## splitting of adsorbed CH₃O into adsorbed CH₃ and one oxygen adatom on the nitrogen-terminated (101̄1) plane of epsilon-phase TaN
RPBE//rev-vdW-DF2 results
remark: not checked against measurements
reaction energy for separately adsorbed reactants and products: -1.55 eV

## the reaction cyclo[C(C)CHCHC(CC)CHCH]* → cyclo[C(C)CCHC(CC)CHCH]* + H* on Ru(0001)
r2SCAN+rVV10//rev-vdW-DF2 results
remark: not checked against measurements
reaction energy for separately adsorbed reactants and products: 0.34 eV

## the reaction AlH(CH3)2* → AlH(CH3)* + CH3* on Al-terminated θ-CuAl2(001)
r2SCAN+rVV10//rev-vdW-DF2 results
remark: this method puts whole depositions too far uphill
reaction energy for separately adsorbed reactants and products: 0.03 eV

## SiClF₂(a) → SiF₂(a) + Cl(a) on the Si-terminated (112) face of the tetragonal polymorph of MoSi₂
rev-vdW-DF2 results
remark: not checked against measurements
reaction energy for separately adsorbed reactants and products: -0.16 eV

## surface reaction NO(ads) → N(ads) + O(ads) on Co/Si-terminated CoSi₂(110)
rev-vdW-DF2 results
remark: not checked against measurements
reaction energy for separately adsorbed reactants and products: -2.87 eV

## step in which adsorbed Al(CH₃)₂Cl and adsorbed RuCl₄ react to give adsorbed Al(CH₃)₂Cl₂ and adsorbed RuCl₃ on Al-terminated RuAl(100)
r2SCAN+rVV10//rev-vdW-DF2 results
remark: this method puts whole depositions too far uphill; a bond is so stretched that an adsorbate may be little more than its pieces
reaction energy for separately adsorbed reactants and products: 0.03 eV

## CHCCHCHCHC* → CHCCH* + CHCHC* on Si-terminated IrSi(011) (b < a < c)
rev-vdW-DF2 results
remark: not checked against measurements
reaction energy for separately adsorbed reactants and products: 0.19 eV

## the reaction cyclo[C(CHC)CHCHCHCH]* → CHCHCHCHCCHC* on Ir(111)
rev-vdW-DF2 results
remark: not checked against measurements
reaction energy for separately adsorbed reactants and products: 0.03 eV

## the reaction CH3C(C)CH3* → CH3C(C)CH2* + H* on Al-terminated Al3Ti(110)
optB88-vdW//rev-vdW-DF2 results
remark: not checked against measurements
reaction energy for separately adsorbed reactants and products: 0.31 eV

## a-HfSiO₄, reaction Si-O + H2O → Si-OH + H-O of one molecule with one Si-O bond, at one 1.65 Å bond picked for a low transition state, with the attacked Si bonded to 4 O, and the leaving O to 1 Si and 2 Hf at angles of 102° and 127° to the bond
r2SCAN+rVV10 results
remark: this method missed its lab check on reaction energies; a learned potential made the glass; other bonds change too; the search is unsure in glasses with a metal; the attacked bond doesn't fully break
ΔEr with respect to the isolated gas molecule and the empty glass host (exothermic if < 0): -0.78 eV

## surface reaction CH₂CHCCH₂_ads → CH₂CHCCH_ads + H_ads on single-crystal Mo(110)
optB88-vdW//rev-vdW-DF2 results
remark: not checked against measurements
reaction energy for separately adsorbed reactants and products: -0.67 eV

## W(110) (clean surface), reaction [C5H4N]* + Hf(NEtMe)4 → NEtMe* + [C5H4N]Hf(NEtMe)3* (Hf(NEtMe)4 = tetrakis(ethylmethylamido)hafnium) at a full inhibitor layer of pyridine (bound by pyridine → C5H4N* + ½ H2; 4.7 per nm²), less one molecule per cell,, 1.48 nm² cell
optB88-vdW//r2SCAN+rVV10 results
remark: not checked against measurements
reaction energy from the separated reactants to the adsorbed products: 1.29 eV

## a-Si₃N₄ with 4.3 NH₂/nm² and 4.3 NH/nm², reaction N-H* + Si2Cl6 → N-SiCl3* + SiHCl3, 1.16 nm² cell
optB88-vdW//r2SCAN+rVV10 results
remark: not checked against measurements; its edge-sharing tetrahedra may be unusually reactive; one patch of a glass that a learned potential made; the slab has a lower form
reaction energy from the separated reactants to the adsorbed products: -1.66 eV
ΔE_rxn (separated reactants → separated products): -1.10 eV
gaseous product desorption energy: 0.57 eV

## OH-terminated α-cristobalite SiO₂(101) with 4.9 OH nm⁻² as single silanols, reaction O-AlMe(OiPr)* + NH2 → O-Al(OiPr)(CH2)* + NH3 (hydrogen abstraction by a radical; following O-H* + AlMe2(OiPr) → O-AlMe(OiPr)* + CH4; the grafted Al is bonded to one O and one OH of the surface), 1.63 nm² cell
HSE06-D3(BJ)//r2SCAN+rVV10 results
remark: not checked against measurements
ΔE_rxn (separated reactants → separated products): -0.34 eV
reaction energy ΔE from non-interacting reactants to adsorbed products, desorption not included: -1.03 eV
energy required to desorb the gaseous product: 0.69 eV

## native oxide of molybdenum, modeled as amorphous MoO₃ with 4.1 OH per nm², reaction O-H* + Ru(tmm)(CO)3 → O-Ru(CO)3(tmm·H)* (Ru(tmm)(CO)3 = tricarbonyl(trimethylenemethane)ruthenium) at a full inhibitor layer of 3-hexyne (bound by hexyne + H* → C6H11*; 2.7 per nm²), 1.46 nm² cell
optB88-vdW//r2SCAN+rVV10 results
remark: not checked against measurements; one patch of a glass that a learned potential made
reaction energy from the separated reactants to the adsorbed products: 0.22 eV

## clean TiN(100), reaction Ru(tmm)(CO)3 → Ru(tmm)(CO)2* + CO* (Ru(tmm)(CO)3 = tricarbonyl(trimethylenemethane)ruthenium) at a full inhibitor layer of pyrrole (bound by pyrrole → C4H4N* + ½ H2; 3.9 per nm²), less one molecule per cell,, 1.78 nm² cell
optB88-vdW//r2SCAN+rVV10 results
remark: not checked against measurements; the inhibitors move aside, over an unknown barrier
reaction energy from the separated reactants to the adsorbed products: -0.02 eV

## NH* → H* + N* on Al-terminated Al₃Ta(110)
RPBE//rev-vdW-DF2 results
remark: not checked against measurements
reaction energy for separately adsorbed reactants and products: 0.99 eV

## splitting of CCHCHCHCCC* into CCHCHCHC* + C2* on the mixed aluminum/nickel-terminated NiAl(110) surface
r2SCAN+rVV10//rev-vdW-DF2 results
remark: not checked against measurements
reaction energy for separately adsorbed reactants and products: -0.27 eV

## otherwise clean Si(001)-(2×1) surface, reaction SnH2* → SnH* + H* (decomposition of an adsorbed fragment; the group's H moves to a surface Si atom that is bonded to its site) bridging neighbouring atoms of two dimers in one row (Si and Si), 2.36 nm² cell
HSE06-D3(BJ)//r2SCAN+rVV10 results
remark: not checked against measurements; a state with two lone dangling bonds may have a lower, spin-polarized form
energy of the products relative to the reactants: -0.41 eV

## amorphous Al₂O₃ film surface with an areal OH density of 7.2/nm², reaction O-H* + Si2H6 → O-SiH3* + SiH4, 1.11 nm² cell
r2SCAN+rVV10 results
remark: not checked against measurements; one patch of a glass that a learned potential made; other bonds change too; the slab has a lower form
reaction energy from the separated reactants to the adsorbed products: -1.62 eV
ΔE_rxn (separated reactants → separated products): -1.36 eV
gaseous product desorption energy: 0.26 eV

## Cp(ads) + O(ads) → cyclo[CCHCHCHCH](ads) + OH(ads) on the Ni(111) surface
optB88-vdW//rev-vdW-DF2 results
remark: not checked against measurements
reaction energy for separately adsorbed reactants and products: 0.90 eV

## Cu(111) (clean surface), reaction Hf(NMe2)4 → C8H23HfN4* + H* (by C-H scission; Hf(NMe2)4 = tetrakis(dimethylamido)hafnium) at a full inhibitor layer of HCOOH (bound by HCOOH → CHO2* + ½ H2; 6.7 per nm²), 1.48 nm² cell
rev-vdW-DF2//r2SCAN+rVV10 results
remark: not checked against measurements; the inhibitors move aside, over an unknown barrier
reaction energy from the separated reactants to the adsorbed products: -1.05 eV

## CH₃F(a) → CH₃(a) + F(a) on the Si-terminated (110) face of Mo₃Si
RPBE//rev-vdW-DF2 results
remark: not checked against measurements
reaction energy for separately adsorbed reactants and products: -1.88 eV

## formation of Mo(NH₂)* and F* from Mo(NH₂)F* on the Mo/N-terminated β-Mo₂N(001) slab
optB88-vdW//rev-vdW-DF2 results
remark: this method puts whole depositions too far uphill
reaction energy for separately adsorbed reactants and products: 0.83 eV